Formula	Space group	System	Method	Remark	Result
Al<sub>4</sub>AsSb<sub>3</sub>	Amm2	-	DFT-r2SCAN	-	minimum optical phonon frequency ω<sub>min</sub> at the Γ point (imaginary modes negative) 55.13 cm^-1; directionally averaged lattice thermal conductivity κ<sub>L</sub> at 300 K 41.19 W m-1 K-1; directionally averaged lattice thermal conductivity at 300 K without isotope scattering 42.44 W m-1 K-1
IrRh<sub>2</sub>Pt	I-4m2	-	DFT-r2SCAN	doubtful	ρλ along the c-axis 4.845 10⁻¹⁶ Ω m²
HfZrCoNi	Amm2	(001) in-plane biaxial strain of +1%	DFT-HSE06	-	density of states within about 0.2 eV of the Fermi energy 0.641 states/eV per atom; average v<sub>F</sub> 3.481 10⁵ m/s; E<sub>strain</sub> 2.128 meV/atom; half-trace of the in-plane stress tensor (compression negative) 1.998 GPa
Ti<sub>2</sub>MoSi<sub>2</sub>	C2/m	-	HSEsol	-	density of states within about 0.2 eV of the Fermi energy 0.496 states/eV per atom
Mo<sub>4</sub>RuAlN<sub>2</sub>	P-6m2	-	DFT-HSE06	doubtful: it includes the strain energy of another functional's geometry	ΔH<sub>f</sub> -0.09 eV atom⁻¹
CS2	R-3c	at 2 GPa	B3PW91	-	calculated smallest valence-to-conduction band gap at the same k-point 3.848 eV
Ta<sub>5</sub>Ru	C2/m	[010] axis strained uniaxially by -3%	DFT-PBEsol	-	minimum optical phonon frequency ω<sub>min</sub> at the Γ point (imaginary modes negative) 119.5 cm^-1
chalcopyrite AgAlTe<sub>2</sub>	-	-	MS2	doubtful: it includes the strain energy of another functional's geometry	ΔH<sub>f</sub> -0.36 eV atom⁻¹